## MgCaSe₂ in R3m
r2SCAN meta-GGA results
enthalpy of formation: -1.7 eV/atom

## Ba₄Hf₃O₁₀ in I4/mmm
r2SCAN meta-GGA results
enthalpy of formation: -3.6 eV/atom

## PdZn₂ in P4/mmm
mBEEF results
remark: doubtful: it includes the strain energy of another functional's geometry
enthalpy of formation: -0.4 eV/atom

## ZnAl₂S₄ in P-42m
PET-OMat-S (machine-learned potential) results
enthalpy of formation: -1.0 eV/atom